First-principles data

gaseous MoS2 (name: molybdenum disulfide) was studied in ωB97X-D3(BJ), where its Mo–S interatomic distance (central atom to ligand) equals 2.084 angstrom and its θ_S-Mo-S equals 114 °.

gaseous MoSF2 (name: difluorosulfidomolybdenum) was studied in ωB97X-D3(BJ), where its distance between the molybdenum and sulfur atoms equals 2.074 angstrom, its Mo–F interatomic distance (central atom to ligand) equals 1.864 angstrom, its θ_F-Mo-F equals 119 ° and its θ(F–Mo–S) equals 120 °.